Computed values

Within DFT (r2SCAN), an In atom (bonded to 5 O at 2.06 to 2.23 Å) in amorphous In-Zn-O with In:Zn = 1:2 (defect-free, quenched sample 2) (remark: such values missed their lab check, which had only other elements; a learned potential made the glass) is found to have a ¹¹⁵In C_Q of -113 MHz and an electric-field-gradient (EFG) asymmetry η of 0.56.
the reaction Ru(chd)(CO)3* → Ru(cyclo[CH2CHCHCHCHCH])(CO)3* + H* on Ru(0001) precovered with 1.3 chd per nm² (1.59 nm² cell, chd: 1,3-cyclohexadiene) was studied in RPBE//rev-vdW-DF2 (remark: the search may have missed a lower arrangement of the layer), where its Ea from the adsorbed reactant equals 0.90 eV, its saddle-point energy with respect to the gaseous reactant equals 0.05 eV and its coverage-induced shift of the transition-state energy from its clean-surface value, both relative to the gas phase equals 0.33 eV.
Within DFT (r2SCAN), 4H-SiC:Sb (P63mc, 0.781% of Si sites, [Sb] = 3.8×10²⁰ cm⁻³) (periodic array of neutral dopants, site beside 4 C (hexagonal), at the undoped r2SCAN lattice, site symmetry 3m) (remark: not checked against measurements; another form is close in energy, and other methods may prefer it) is found to have a change in the Fermi level's height above the CBM on including SOC (rigid bands of the undoped host filled with as many electrons) of 0.000 eV.
Within r²SCAN on r²SCAN+rVV10 geometries, intact adsorbed AlMe3 on dehydrated amorphous SiO₂ with strained, exposed Si sites and 1.4 free OH/nm² (coverage 0.69 per nm²) (remark: one small patch, and a learned potential made the glass; the surface is metastable, as it has a lower form; partly dissociated, with a bond stretched by over 18%; at best metastable, as a reacted form is lower) is found to have an adsorbate-induced VL shift vs. the surface before adsorption of -0.49 eV.
free-standing monolayer h-BN with a four-atom hole (one N and its three neighbours) whose 6 rim atoms are O-substituted, plus one adsorbed Cr atom was studied in RPBE on r²SCAN+rVV10 geometries (remark: the same calculation in r2SCAN+rVV10 missed its lab check), where its −ΔE_ads at the most stable site, relative to the free atom equals -0.12 eV, its energy of the transition state for crossing the sheet, with the free atom as zero equals 0.92 eV, its energy at the most stable site relative to an adatom on the pristine sheet equals -0.01 eV and its energy at the top of the pass-through path measured from the adatom state on the pristine monolayer equals 0.79 eV.
Within RPBE//rev-vdW-DF2, Cp adsorbed on Mo(321) (remark: the same calculation in rev-vdW-DF2 missed its lab check) is found to have a reaction energy of formation from gaseous CH₄ and gaseous H₂ of 4.66 eV.
An O atom (bonded to 3 In and 1 Ga; to 2 In, 1 Ga and 1 Zn without the defect; 3.10 Å from the defect) at an O vacancy holding one H (charge -1; as H on metal; the missing O was bonded to 1 In and 3 Zn; nearest metals Ga at 1.5 Å, In at 1.8 Å, Zn at 2.5 Å, Zn at 2.6 Å and Zn at 3.3 Å) in amorphous phase of In-Ga-Zn-O with 1:1:4 cation stoichiometry was studied in DFT (r2SCAN) (remark: such values missed their lab check; a learned potential made the glass; metals trap two of the electrons, and in HSE06 such forms are almost never as stable as charge +1), where its C_Q (e²qQ/h) of ¹⁷O equals -3.78 MHz and its electric-field-gradient (EFG) asymmetry η equals 0.87.
An O atom (bonded to 3 In; 3.74 Å from the defect) at an O vacancy (charge +2; the missing O was bonded to 3 In and 1 Zn; nearest metals Zn at 1.9 Å, In at 2.1 Å, In at 2.4 Å, In at 2.9 Å and In at 3.3 Å) in amorphous In-Zn-O with In:Zn = 2:1 was studied in DFT (r2SCAN) (remark: such values missed their lab check; a learned potential made the glass; includes a lasting rearrangement of the glass), where its C_Q (e²qQ/h) of ¹⁷O equals 3.79 MHz and its electric-field-gradient (EFG) asymmetry η equals 0.25.
Hf-site Li (Li_Hf) in monoclinic HfO₂ (charge -2, spin 1/2, about C1 symmetry, nucleus: Hf with 7 O at 2.03 to 2.22 Å, 2.14 Å from the atom with the most spin) was studied in hybrid DFT (HSE06) (remark: this charge is never the stable one; the isotropic part lacks core polarization), where its ¹⁷⁷Hf Fermi contact hyperfine interaction equals -21.4 MHz and its ¹⁷⁷Hf dipolar HFC A_dip (A∥ = A_iso + 2A_dip) equals -0.91 MHz.
Within B3LYP-D4/C-PCM, the intermediate in the aqueous cleavage of the P-O bond of PO(OH)2-OPO(OH)2 (a cluster model of phosphosilicate glass) by F⁻ (3 further explicit waters, etchant at 1 mol/L, associative path; at this point: adduct) is found to have an interatomic distance r(P-O) for the bond to the departing group of 1.820 Å, a P–F bond distance (new bond) of 1.702 Å and an entering group–reaction centre–leaving group bond angle of 171 °.
the gas-phase dissociative ionization e⁻ + Te(OH)(OiPr) → Te(OiPr) + OH⁺ + 2 e⁻ was studied in CCSD(T)//ωB97X-D3(BJ) (remark: not checked against measurements), where its 0 K thermochemical limit for the reaction equals 15.83 eV.
polar orthorhombic (Pca21) ZrO2 with Mg on 3.12% of the cation sites and compensating vacancies on 1.56% of the O sites ((111) film at 0% biaxial strain, one quasi-random Zr31MgO63 cell, single domain, axis 1 the long one and 3 along the polarization as counted from fluorite) was studied in DFT-PBEsol (remark: not checked against measurements), where its second-order elastic constant C44 equals 76 GPa, its second-order elastic constant C55 equals 75 GPa and its second-order elastic constant C66 equals 109 GPa.
Within ωB97M(2)//PBE0-D3(BJ), the gas-phase reaction ZnClI → ZnCl + I is found to have a bond strength as the dissociation enthalpy at T = 298 K of 318.5 kJ/mol.
the gas-phase dissociative electron attachment e⁻ + RhCl2Br → RhClBr + Cl⁻ was studied in CCSD(T)//ωB97X-D3(BJ) (remark: not checked against measurements; a ground state's spin is unsure), where its 0 K thermochemical limit for the reaction equals -1.34 eV.
Within optB88-vdW//rev-vdW-DF2, the reaction CF2O* → CF2* + O* on Ir(111) (remark: the same calculation in rev-vdW-DF2 missed its lab check) is found to have an Ea from the adsorbed reactant of 0.77 eV and a saddle-point energy with respect to the gaseous reactant of 0.28 eV.
The reaction O-H* + MoO2(acac)2 → O-MoO2(acac)* + Hacac (MoO2(acac)2 = bis(acetylacetonato)dioxomolybdenum) on β-Si₃N₄(0001) surface with OH and NH densities of 6.0 and 6.0 nm⁻², respectively (1.50 nm² cell, gas at 10 Pa) was studied in transition-state theory on r²SCAN+rVV10 (remark: this method missed its lab check on sticking probabilities; the slab has a lower form), where its kB T² d ln k/dT for the reaction from the adsorbed state at 250 °C equals 0.68 eV, its log10 of the first-order pre-exponential factor for reaction of the adsorbed species in s⁻¹ at 250 °C equals 12.5, its log10 of the rate constant from the adsorbed state in s⁻¹ at 250 °C equals 5.9, its lg(k_rev/s⁻¹), T = 250 °C equals 9.3 and its log10 of the fraction of impinging molecules that react at 250 °C equals -1.1.